Crystal; Symmetry; Case; measured; Method; Remark; Result
2H-WS2; P63/mmc; -; band gap 1.35 eV (indirect); PW91; -; "calculated maximum gap around the Fermi energy 0.986 eV; calculated energy gap between occupied and unoccupied states 0.986 eV"
Ti4Ni4SnGeSi2; Pm; -; -; DFT (r2SCAN); -; near-Fermi-level density of states (DOS, window half-width ≈ 0.4 eV) 0.516 states/eV per atom
Cd3AlGaSnO8; Cm; -; -; revTPSS; doubtful; hole eff. mass (directional harmonic avg.) 2.437 mₑ
AlBAs2(11-20) surface; R3m; 9.3-Å-thick slab; -; hybrid DFT (HSE06); -; calculated minimum vertical band gap 1.564 eV
MgSn3O4; I4mm; neutral Mg antisite on the Sn site (site 2 of 2), 32-atom cell, chemical potentials of the pure elements; -; MACE-MPA-0+D3(BJ) (machine-learned potential); -; energy of formation -1.81 eV
CrSi2-type NbGe2(0001) surface; -; 4.5-Å-thick slab; -; PBE+rVV10L; doubtful: it includes the strain energy of another functional's geometry; surface energy γ 1.82 J/m^2
TiWRh2; P4/mmm; (110) surface, 5.9 Å film; -; DFT-PBEsol; -; near-Fermi-level density of states (DOS, window half-width ≈ 0.2 eV) 0.960 states/eV per atom
TiVSi4(010) surface; Amm2; 8.6-Å-thick slab; -; rVV10; -; calculated VBM–CBM gap 0.00 eV
In2AlAs3; Pm; -; -; revPBE+D3(BJ); -; calculated VBM–CBM gap 0.32 eV
M'-YTaO4(010) surface; -; 16.6-Å-thick slab; -; DFT (LDA); doubtful: it includes the strain energy of another functional's geometry; surface energy γ 0.96 J/m^2
TiSSe; -; P substituting for S in a sheet, 1 in 12; -; DFT-PBE; doubtful: it includes the strain energy of another functional's geometry; substitution energy 1.82 eV
Fe2Co3Ni3; P-4m2; -; -; DFT-PBEsol; -; "a 3.503 Å; lattice constant c 6.895 Å"
WSiC2(11-20) surface; P3m1; 4.6-Å-thick slab; -; DFT-PBEsol; -; workfunction 4.49 eV
α-Si3N4; P31c; neutral Si interstitial, 28-atom cell; -; DFT-PBE; -; maximum atomic displacement in the host lattice 0.285 Å
Hf2ZrSe6; P-31m; sheet, 2 layers; -; PBE0@PBE; -; calculated minimum vertical band gap 2.750 eV
ordered CdSe0.5Te0.5(11-20) surface; R3m; 8.9-Å-thick slab; -; DFT-PBEsol; -; CBM depth below vacuum 4.16 eV